First-principles data

crystal & space group & case & method & remark & electron work function [eV] \\
\hline
tetragonal Ta$_2$Co & I4/mcm & (101) face, slab thickness = 9.5 Å & LDA & - & 4.13 \\
HfNi2Si2 & I4/mmm & (100) surface, 7.5 Å film & PBE & - & 4.68 \\
alpha-zirconium monosilicide & - & (100) face, slab thickness = 13.9 Å & PBEsol & - & 2.71 \\
hexagonal ZrMoP$_2$ & P$\bar{6}$m2 & (11$\bar{2}$0) face, slab thickness = 6.6 Å & PBEsol & - & 3.95 \\
FeSb2 & Pnnm & (001) surface, 7.8 Å film & PBE & doubtful & 4.04 \\
AuNiSn & I4/mmm & (001) surface, 12.5 Å film & PBEsol & - & 4.51 \\
monoclinic Fe$_5$Co$_2$Ni$_3$ & P2/m & (110) face, slab thickness = 4.3 Å & PBEsol & - & 4.88 \\
orthorhombic PtPdGe$_2$ & Pmn2$_1$ & (100) face, slab thickness = 3.7 Å & PBE & - & 4.84 \\
cubic MnCo$_3$ & Pm$\bar{3}$m & (111) face, slab thickness = 3.9 Å & PBEsol & doubtful & 5.31 \\
TaNbSn$_4$Se$_{12}$ & - & atomically thin sheet & PBE & - & 5.25 \\
Fe$_3$Co & - & (010)-oriented film, film thickness ~8 Å, {110}-oriented with respect to the parent cubic axes & PBE & - & 4.83 \\
AuAg3 & P63/mmc & (0001) surface, 7.2 Å film & PBE & - & 4.62 \\
MgMnN2 & I-42d & (110) surface, 8.0 Å film & RPBE & doubtful & 3.52 \\
hexagonal SnAl$_2$ & P6$_2$22 & (0001) face, slab thickness = 13.0 Å & PBEsol & - & 4.03 \\
TiNbCN & R3m & (11-20) surface, 9.2 Å film & PBEsol & - & 3.62 \\
GeSSe & P2/m & sheet, 1 layer & PBE+D3(BJ) & - & 5.71 \\